DFT results

Compound & Symmetry & System & Method & Remark & Formation energy [eV/atom] \\
\hline
Pb4 S4 Sn1 Te1 & R3m & - & rev-vdW-DF2 & - & -0.6 \\
Ag1 Au5 Hf4 Pd2 & I4mm & I4mm ordered phase, 50% dissimilar pairs & vdW-DF & doubtful: it includes the strain energy of another functional's geometry & -0.5 \\
C6 Cl1 I2 N3 O6 & C2 & - & HSE06+D3(BJ) & doubtful: it includes the strain energy of another functional's geometry & 0.1 \\
Al1 As1 Mg1 Se1 & R3m & - & PET-OMat-S (machine-learned potential) & - & -0.8 \\
C12H10Cl2HgN2O4 & P-1 & - & rVV10 & - & -0.4 \\
Cd4 S3 Te1 & Cmmm & - & PBEsol & - & -0.4 \\
Al6 Ir1 Rh1 W4 & P$\bar{3}$m1 & - & PBEsol & - & -0.3 \\
Ba2 O6 Ru1 Sr1 & Fm$\bar{3}$m & - & r2SCAN & - & -2.4 \\
Mg2 S3 Se1 Zn2 & Cmm2 & - & GAM & - & -0.8 \\
Hf2WS2Se4 & P3m1 & - & RPA@r²SCAN & doubtful: it includes the strain energy of another functional's geometry & -1.1 \\
Ga2 Se1 Te1 & P$\bar{3}$m1 & P$\bar{3}$m1 ordered phase, 17% dissimilar pairs & rev-vdW-DF2 & - & -0.4 \\
Ge4 Lu1 Ti1 Zr4 & P4/m & - & SevenNet-l3i5 (machine-learned potential) & - & -0.8 \\
Ag2 Au3 Cu4 Sn3 & P3m1 & - & PBEsol & - & 0.0 \\
Cd2Hg2S3Se & Pm & - & r2SCAN & - & -0.5 \\
Cd1 Nb1 O3 & R$\bar{3}$ & - & rMS-RPBEl & doubtful: it includes the strain energy of another functional's geometry & -1.8 \\
Mn3 Ni7 Pd1 Pt1 & Pmmm & - & PBEsol & - & -0.1 \\
La4 P2 Sb1 Te1 & P2/m & - & optB88-vdW & doubtful: it includes the strain energy of another functional's geometry & -1.6 \\
Ni3 Ru5 & Im$\bar{3}$m & - & r2SCAN & - & 0.4 \\
Bi5 In1 Sr2 & I4/mmm & initially I4/mmm & rVV10 & - & -0.4 \\
C12H4F4I2O2 & P-1 & - & LDA & doubtful: it includes the strain energy of another functional's geometry & -0.4 \\
Fe1 Hf1 Mn1 Rh1 & F$\bar{4}$3m & - & RPA@PBEsol & doubtful: it includes the strain energy of another functional's geometry & -0.3 \\
Ca4 Mg1 Te5 & R$\bar{3}$m & - & PET-OMat-S+D3(BJ) (machine-learned potential) & - & -1.5 \\
TiAl3-type VPd$_3$ & - & - & mBEEF & doubtful: it includes the strain energy of another functional's geometry & -0.3 \\
Fe1 Pt1 Ti1 Zn1 & F$\bar{4}$3m & - & r2SCAN & doubtful: it includes the strain energy of another functional's geometry & -0.4 \\